{"compound": "orthorhombic Na₂N₂O₃·H₂O", "space_group": "Pbcm, no. 57", "method": "hybrid DFT (HSE06)", "computed minimum direct energy gap [eV]": 4.51, "computed energy gap including spin-orbit interaction [eV]": 4.44}